{"formula": "AgInTe2", "sg": "I-42d", "case": "Al substituting for In, 10% Al", "xc": "PBEsol+D3(BJ)", "calculated gap between filled and empty levels [eV]": 0.162}
{"formula": "(100) Fe2MnGeN surface", "sg": "I4/mcm", "case": "7.7 Å film", "xc": "vdW-DF2", "remark": "not the ground state; doubtful: it includes the strain energy of another functional's geometry", "surface energy [J/m2]": 0.92}